DFT results

| compound | symmetry | system | theory | remark | result |
|---|---|---|---|---|---|
| (100)-oriented ZnTa2Ti2 surface | Fmmm | 6.9 Å thick film | SCAN+rVV10 | - | DOS near E_F (about ±0.2 eV) 1.363 states/eV per atom |
| Al2CuNi2 | R3m | - | HSE | - | DOS near E_F (about ±0.2 eV) 0.299 states/eV per atom |
| (110)-oriented Pd8Fe surface | I4/mmm | 11.6 Å thick film | BEEF-vdW | - | DOS near E_F (about ±0.2 eV) 1.065 states/eV per atom; spin polarization near E_F -28.90 %; highest spin moment of any atom 3.322 Bohr magnetons |
| BaAgSi | P63/mmc | (11-20) surface, 8.7 Å film | r²SCAN | - | DOS near E_F (about ±0.2 eV) 0.904 states/eV per atom |
| Ti2WB2 | P4/mbm | - | HSE | - | DOS near E_F (about ±0.2 eV) 0.346 states/eV per atom |
| (010)-oriented Sr5Si4 surface | C2/m | 4.8 Å thick film | DFT-LDA | - | DOS near E_F (about ±0.2 eV) 0.562 states/eV per atom |
| (001)-oriented InY2N surface | Cmcm | 12.0 Å thick film | DFT-LDA | - | DOS near E_F (about ±0.2 eV) 0.618 states/eV per atom |
| (11-20)-oriented Ga4MgSr surface | P-6m2 | 11.0 Å thick film | HSE | - | DOS near E_F (about ±0.2 eV) 0.382 states/eV per atom |
| NiPt2 | I4/mmm | - | r²SCAN | - | DOS near E_F (about ±0.2 eV) 0.781 states/eV per atom; average Fermi velocity 5.229 10⁵ m/s; spin polarization near E_F -51.84 %; highest spin moment of any atom 1.074 Bohr magnetons |
| BiPd2Ca2 | P4/mbm | - | r2SCAN+rVV10+SOC | - | DOS near E_F (about ±0.2 eV) 0.438 states/eV per atom |
| Zn2Sr | - | (10-11)-oriented film, ~14 Å thick | GGA-PBEsol | - | DOS near E_F (about ±0.2 eV) 0.860 states/eV per atom |
| (100)-oriented BiSnAu2 surface | Pmmn | 11.0 Å thick film | r²SCAN | doubtful | DOS near E_F (about ±0.2 eV) 0.390 states/eV per atom |
| (100)-oriented W4Ta surface | I4/m | 7.1 Å thick film | DFT-LDA | - | DOS near E_F (about ±0.2 eV) 0.829 states/eV per atom |
| Pt2SnTaSe8 | Pm | two-dimensional (2D) nanosheet, number of layers: 1 | optPBE-vdW | - | DOS near E_F (about ±0.2 eV) 0.292 states/eV per atom |
| (101)-oriented Sn4PtIr surface | P4/mmm | 11.1 Å thick film | SCAN+rVV10 | - | DOS near E_F (about ±0.2 eV) 0.256 states/eV per atom |
| (100)-oriented Cu3Sr2O5 surface | Cmmm | 5.8 Å thick film | BLYP | - | DOS near E_F (about ±0.2 eV) 0.385 states/eV per atom |
| Pt2TaMg | - | (110)-oriented film, ~12 Å thick | GGA-PBEsol | - | DOS near E_F (about ±0.2 eV) 0.612 states/eV per atom |
| (110)-oriented GaAu2Zr surface | Fm-3m | 4.6 Å thick film | HISS | - | DOS near E_F (about ±0.2 eV) 0.551 states/eV per atom |
| CuSn2 | - | (001) film, about 12 Å thick, with Al for the outermost Sn | GGA-PBEsol | doubtful | DOS near E_F (about ±0.2 eV) 0.500 states/eV per atom |
| Ni4CuSe8 | F-43m | (001) surface, 4.9 Å film | r²SCAN | - | DOS near E_F (about ±0.2 eV) 0.641 states/eV per atom |
| Cu4Ni2Y | - | (101)-oriented film, thickness t ≈ 8 Å (ordered-cell indices), Ag substitution at the outermost Cu sites | MS-PBEl | - | DOS near E_F (about ±0.2 eV) 0.582 states/eV per atom |
| D019 SnTi3 | P63/mmc | - | r2SCAN+SOC | - | DOS near E_F (about ±0.2 eV) 1.028 states/eV per atom |
| Ga2CoFe4 | R-3m | - | GGA-PBEsol | - | DOS near E_F (about ±0.2 eV) 0.804 states/eV per atom; spin polarization near E_F -19.55 %; Voigt–Reuss–Hill shear modulus 84.03 GPa; Hill-averaged Young's modulus 216.1 GPa; single-crystal elastic constant C11 311.9 GPa; single-crystal elastic constant C12 94.16 GPa |
| (11-20)-oriented GaTi4C2As surface | P-6m2 | 7.7 Å thick film | r²SCAN | - | DOS near E_F (about ±0.2 eV) 0.542 states/eV per atom |
| (110)-oriented Mo4W5Nb surface | P4/mmm | 8.9 Å thick film | GGA-PBEsol | doubtful | DOS near E_F (about ±0.2 eV) 0.784 states/eV per atom |
| (110)-oriented ordered TiTa0.5Nb0.5C2 surface | P4mm | 11.0 Å thick film | r2SCAN+SOC | - | DOS near E_F (about ±0.2 eV) 0.285 states/eV per atom |
| Pd2AgGa | - | (110) film, about 8 Å thick, with Li for the outermost Ag | r²SCAN | doubtful | DOS near E_F (about ±0.2 eV) 0.296 states/eV per atom |
| (100)-oriented ZnRh2Ta surface | I4/mmm | 10.2 Å thick film | r2SCAN+SOC | - | DOS near E_F (about ±0.2 eV) 0.683 states/eV per atom |
| (110)-oriented Sn3Te surface | P4/mmm | 12.3 Å thick film | v2-sregTM | doubtful | DOS near E_F (about ±0.2 eV) 0.458 states/eV per atom |
| CuPd3Ba3 | - | (001)-oriented film, thickness t ≈ 15 Å (ordered-cell indices), Au substitution at the outermost Pd sites | MS0 | - | DOS near E_F (about ±0.2 eV) 0.624 states/eV per atom |
| (100)-oriented AgLaSb2 surface | P4/nmm | 6.6 Å thick film | WC | doubtful | DOS near E_F (about ±0.2 eV) 0.609 states/eV per atom |
| ZrNb2Mo2 | - | (001) film, about 9 Å thick (on the ordered crystal's own axes), with Ta for the outermost Mo | r²SCAN | - | DOS near E_F (about ±0.2 eV) 1.147 states/eV per atom |